With WC, we obtain for trigonal Pb2CdZnSe4 in P3m1 a calculated energy gap of 1.01 eV.
Calculations on cubic Ti6NiAl in Pm-3 (+1% biaxial strain in the (001) plane) with optPBE-vdW yield a calculated energy gap of 0.00 eV.
Experiment gives LuAgMo2O8 (scheelite-type, I41/a) at ambient pressure a band gap of 3.08 eV. With N12-SX, we obtain for LuAgMo2O8 in P-3m1 (at 10 GPa) a calculated energy gap of 4.13 eV.
Experimentally, unstrained YGe2 (Cc (tetragonal), I41/amd) has a band gap of 0 eV (a metal, no gap). With DFT-HSE06, we obtain for YGe2 in P6/mmm (on the lattice of YSi2) a calculated energy gap of 0.00 eV.